Simulation summary

| compound | space group | theory | theoretical bandgap [eV] |
|---|---|---|---|
| Mg5Zn4O9 | C2/m | HSE06 | 4.0 |
| PbBeF4 | Pnma | G0W0 with spin-orbit coupling | 8.0 |